Cu at the (11-21)[1-100] symmetric tilt grain boundary in hcp Ru, one solute atom per 0.84 nm²
functional: r2SCAN
remark: not checked against measurements; the host has moments that may be an artifact
surface segregation energy from a substitutional site in bulk Ru, solute at its most stable site on either fracture surface (negative if bound): -1.43 eV